Calculated properties

At the r²SCAN+rVV10 level, Tl4AsI7 (space group No. 12) shows an energy above hull of 72 meV/atom, a cohesive energy of 2.37 eV/atom, a density of 6.08 g/cm³ and a formation energy with spin-orbit coupling of -0.422 eV/atom.

According to DFT-HSE06, FeCrF6 (space group No. 148) has a sizes of the largest moments within atomic spheres (Fe) of 4.14 μB and a sizes of the largest moments within atomic spheres (Cr) of 2.40 μB.

At the DFT-r2SCAN level, Mg2(BO3)F (space group No. 167) shows a field gradient Vzz (Mg) of -0.22 ×10²¹ V/m², a field gradient's asymmetry (Mg) of 0.00, a quadrupole coupling size (Mg) of 1.04 MHz, a highest NQR line (Mg) of 0.312 MHz, a field gradient Vzz (B) of 2.69 ×10²¹ V/m² and a field gradient's asymmetry (B) of 0.00.

According to DFT-r2SCAN, TiPtSi (space group No. 62) has a field gradient Vzz (Ti) of -1.78 ×10²¹ V/m², a field gradient's asymmetry (Ti) of 0.13, a quadrupole coupling size (Ti) of 10.6 MHz, a highest NQR line (Ti) of 2.27 MHz, a field gradient Vzz (Si) of -0.68 ×10²¹ V/m² and a field gradient's asymmetry (Si) of 0.91.

At the DFT-r2SCAN level, SrMg3Pd (space group No. 11) shows a mean Bader basin volume (Sr) of 21.1 Å³, a mean Bader basin volume (Mg) of 19.4 Å³ and a mean Bader basin volume (Pd) of 45.1 Å³.

According to r²SCAN+U, CsPuSnCl6 (space group P312) has a magnetisation of 0.17 T.

According to DFT-r2SCAN, SrFeAgP (space group P4/nmm) has a field gradient Vzz (Ag) of 12.5 ×10²¹ V/m², a field gradient's asymmetry (Ag) of 0.01, a field gradient Vzz (P) of 0.54 ×10²¹ V/m² and a field gradient's asymmetry (P) of 0.61.

According to DFT-r2SCAN, Mo2RhPt5 (space group Amm2) has a states at the Fermi level of 0.66 per eV per atom.